Calculated properties

Formula & Space group & Case & Functional & Remark & Result \\
\hline
4H-SiC & P63mc & As on Si's site next to Cl on C's site, on the hexagonal site of C and the hexagonal site of Si, net spin 0 μB at charge +2 and 1 μB at charge +1, in a metastable form at charge +2 & DFT-HSE06 & depends on the cell's size; such values missed their lab check & PL band width W(0 K) for hole capture by the +1 state 0.47 eV \\
beta-Ga2O3 & C2/m, #12 & S on the O site, O site, CN = 3 (Ga), d_avg = 1.91 Å, M = 1 μB (q = +1), 0 μB (q = 0) & DFT-HSE06 & one charge is never the lowest (negative U); such values missed their lab check & emission bandwidth at 0 K for electron capture by a center of charge +1 0.57 eV \\
Ge-I & - & divacancy, spin magnetic moments of 2 and 1 μB in charge states -2 and -3, respectively & DD-r2SCAN & the spin is unsure; a lower electronic state was found; less sure for a partly filled level; such values missed their lab check & emission bandwidth at 0 K for electron capture by a center of charge -2 0.05 eV; PL band width W(0 K) for hole capture by the -3 state 0.04 eV \\
rutile GeO2 & - & Fe on the Ge site, spin magnetic moments of 3 and 2 μB in charge states +1 and 0, respectively & HISS & such values missed their lab check & emission bandwidth at 0 K for electron capture by a center of charge +1 0.53 eV \\
cubic Sc2O3 & Ia-3, #206 & Sc-site vacancy, Sc site, CN = 6 (O), d_avg = 2.12 Å, M = 1 μB (q = +2), 0 μB (q = +1) & DD-r2SCAN & the same atoms are lower as another defect; the spin is unsure; may be a broken-symmetry spin state; such values missed their lab check & emission bandwidth at 0 K for electron capture by a center of charge +2 0.63 eV \\
C & Fd-3m & O on C's site, net spin 0 μB at charge 0 and 1 μB at charge -1 & DD-r2SCAN & the spin is unsure; may be a broken-symmetry spin state; such values missed their lab check & emission bandwidth at 0 K for electron capture by a center of charge 0 0.12 eV; PL band width W(0 K) for hole capture by the -1 state 0.30 eV \\
monoclinic HfO2 & - & pair made of La on the Hf site and C on the O site, O site, CN = 3 (Hf), d_avg = 2.08 Å, M = 0 μB (q = +3), 1 μB (q = +2) & DFT-HSE06 & it has rearranged away from the named sites; the host also self-traps holes; such values missed their lab check & PL band width W(0 K) for hole capture by the +2 state 0.63 eV \\
monoclinic ZrO2 & P21/c & Se on O's site, on the O site with 4 Zr neighbours at a mean 2.21 Å, net spin 1 μB at charge +5 and 0 μB at charge +4 & DD-r2SCAN & it has rearranged away from the named sites; one charge is never the lowest (negative U); an unsure charge correction; such values missed their lab check & emission bandwidth at 0 K for electron capture by a center of charge +5 0.52 eV \\